First-principles data

We ran r2SCAN+rVV10 on a Be-for-In substitution in InP and found that its Bader charge on Be for defect charge state q = -1 is 1.61 e.
When a Be-for-C substitution in 4H-CSi (substitutional site 2a, coordination number 4 with Si ligands, mean bond length at the site 1.89 Å) is calculated with r2SCAN, the Bader charge on Be for defect charge state q = +4 is 1.54 e, the Bader charge on Be for defect charge state q = +3 is 1.51 e, the Bader charge on Be for defect charge state q = 0 is 1.34 e, the Bader charge on Be for defect charge state q = -1 is 1.35 e and the Bader charge on Be for defect charge state q = -2 is 1.38 e.
When a Be-for-Zr substitution in ferroelectric orthorhombic O2Zr is calculated with r2SCAN (remark: this charge state isn't settled), the Bader charge on Be for defect charge state q = +3 is 1.77 e, the Bader charge on Be for defect charge state q = +2 is 1.77 e and the Bader charge on Be for defect charge state q = +1 is 1.76 e.
We ran r2SCAN+rVV10 on a Be-for-Sn substitution in alpha-OSn and found that its Bader charge on Be for defect charge state q = 0 is 1.75 e.
When Be on Ge's site in alpha-GeTe (R3m) is calculated with r2SCAN+rVV10, the Bader charge on Be for defect charge state q = 0 is 1.55 e.